Calculated properties

S GB diffusion in fcc Rh (along the Σ7 (321)[1̄11] symmetric tilt GB) was studied in RPBE (remark: the same calculation in r2SCAN missed its lab check), where its activation energy including any defect formation (along [-111]) equals 1.27 eV, its activation energy including any defect formation (along [1-45]) equals 1.72 eV, its activation energy in the easiest direction minus the bulk's equals -0.80 eV and its activation energy in the easiest direction minus the bulk's, plus the segregation energy equals -2.22 eV.
the gas-phase proton-transfer reaction Zr(CH₃O)Cl₃ + CH₃OH → Zr(CH₃O)₂Cl₂ + HCl was studied in CCSD(T)//ωB97X-D3(BJ) (remark: the same calculation in ωB97M-V missed its lab check on activation energies; the saddle lies below the separated products; its basis overbinds saddles with such heavy atoms, so the barrier is probably too low), where its activation enthalpy at 298 K (from separated reactants, singlet path) equals 2.7 kJ/mol.